Computed values

* Cs2SiSb2 [Ibam, orthorhombic]: the study of doping limits (r2SCAN+rVV10, against HSE06's band edges) p-type pinning energy relative to the VBM -0.77 eV, n-type pinning energy below the CBM -0.38 eV
* Nb2O5 [C2/c]: the study of doping limits (r2SCAN, against HSE06's band edges) p-type pinning energy relative to the VBM 1.69 eV
* Pd2ZnCdSm4O12 [P-1, triclinic]: the study of doping limits (r2SCAN, against HSE06's band edges) p-type pinning energy relative to the VBM 1.44 eV, n-type pinning energy below the CBM 0.69 eV, lower of the n-type and p-type doping limits 0.69 eV
* ScAl3C3 (scandium aluminum carbide) [Pnma, orthorhombic]: the study of doping limits (r2SCAN+rVV10, against HSE06's band edges) p-type pinning energy relative to the VBM -0.26 eV, n-type pinning energy below the CBM -1.11 eV